First-principles data

At the r2SCAN level, the (101) surface of CuInSn (P42/mmc) (3.6 Å film) shows a surface energy σ of 0.6 J/m^2. According to PBEsol, Mg substituting for Au in A15 Ta3Au (Pm-3n) (1 in 8) has a substitution energy E_sub of 1.2 eV. At the BLYP+D3(BJ) level, a 2D form of hexagonal LaFI2 (P63/mmc) (1 layer) shows a cleavage energy of 0.5 J/m^2. At the PBEsol level, a F dopant on an O site (site 3 of 5) in monoclinic zinc molybdate (C2/m) (1 in 16) shows a substitution energy E_sub of 0.5 eV. According to HSE06, a Ga dopant on a Mo site in A15 Mo3Sn (1 in 24) has a N(E) within ~0.4 eV of E_F of 0.450 states/eV per atom. According to PBEsol, Sn substituting for Sb (site 4 of 7) in InGa5AlSb7 (Cm) (1 in 21) (remark: doubtful) has a substitution energy E_sub of 0.4 eV. According to r2SCAN, an As dopant on a Ti site in A15 Ti3Pt (1 in 24) has a substitution energy E_sub of -0.3 eV. According to r2SCAN, a Ga dopant on a Ge site in monoclinic Ag2GeTe3 (Cc) (1 in 6) has a substitution energy E_sub of -0.8 eV. According to HSE06, a (11-20)-oriented rhombohedral ordered Ba0.5Sr0.5F surface (R-3m) (11.0 Å film) has a calculated band gap E_g of 0.0 eV. At the PET-OMat-S (machine-learned potential) level, tetragonal Co5Pt4Ni4 (I4/m) shows an average volume per atom of 12 Å3/atom. According to PET-OMAD-S (machine-learned potential), a neutral C interstitial in cubic NbIr7 (Fm-3m) (32-atom cell, Ir-rich) has a defect formation energy of 2.4 eV. At the r2SCAN level, a (1 1 0)-oriented orthorhombic VCr3 surface (Cmcm) (9.3 Å film) shows an average nearest-neighbor distance of 2.341 Å, a distance between the top and bottom atomic planes of the slab of 7.958 Å and a min. internuclear distance of 2.211 Å. At the PBEsol level, tetragonal TiV3Ru8Ni4 (I4/mmm) shows a N(E) within ~0.4 eV of E_F of 0.853 states/eV per atom, a G_VRH of 136.2 GPa, a polycrystalline Young's modulus (Hill) of 351.2 GPa, a maximum zone-centre phonon frequency ω_max of the modelled cell of 262.9 cm^-1, an energy of mixing ΔE_mix (reference states: VRu2Ni and TiRu2Ni, both in space group P4/mmm) of -2.337 meV atom⁻¹ and a Poisson's ratio (Hill) of 0.289. According to B3LYP, a neutral missing Sc atom (site 1 of 2) in monoclinic Sc2In3GaN6 (Pm) (24-atom cell) (remark: doubtful: the moment doesn't fit the electron count, so bands are partly filled on this k-mesh) has a calculated highest occupied to lowest unoccupied eigenvalue gap of 0.000 eV, a total magnetization of the cell of 1.25 μ_B and a maximum spin magnetic moment on a single atom of 0.436 μ_B. At the SevenNet-l3i5+D3(BJ) (machine-learned potential) level, triclinic Sb2SnSe5 (P1) shows a heat of formation of -0.2 eV per atom. At the SevenNet-l3i5 (machine-learned potential) level, Cu4Bi4Hf2O8SeS3 (Amm2) (remark: doubtful: the cell and its end members may not have kept one structure) shows an energy of mixing ΔE_mix (reference states: Cu2Bi2HfO4Se2 and Cu2Bi2HfO4S2, both in space group I4/mmm) of 0.264 meV atom⁻¹. According to PET-OMat-S (machine-learned potential), a neutral In-on-Al antisite defect in trigonal Sc3InAl2N6 (P-3m1) (48-atom cell, from the pure elements) has a defect formation energy of 3.4 eV. At the r2SCAN level, a (0 1 0)-oriented orthorhombic Y6Au5Sn surface (Cmmm) (15.2 Å film) shows a surface energy σ of 1.0 J/m^2. According to r2SCAN, the (101) surface of Ti4Ru5Sn (P4/mmm) (9.0 Å film) has a calculated band gap E_g of 0.0 eV. According to r²SCAN+SOC, the (0001) surface of Rh3Ga2Al2 (R-3m) (6.7 Å film) has a surface energy σ of 1.3 J/m^2. According to r²SCAN+rVV10, an Y dopant on a Lu site in orthorhombic lanthanum lutetium oxide (Pnma) (1 in 8) (remark: doubtful: it includes the strain energy of another functional's geometry) has a substitution energy E_sub of 0.1 eV. According to WC, a Nb dopant on a Ti site in hexagonal Ti2RhPtGa2 (P-6m2) (25% Nb) has a N(E) within ~0.4 eV of E_F of 0.588 states/eV per atom. According to r²SCAN0, orthorhombic CsMgZn3P3 (Pmm2) has a calculated band gap E_g of 2.2 eV. According to r2SCAN, orthorhombic MgZnSn (Cmc21) (remark: doubtful) has a N(E) within ~0.4 eV of E_F of 0.211 states/eV per atom.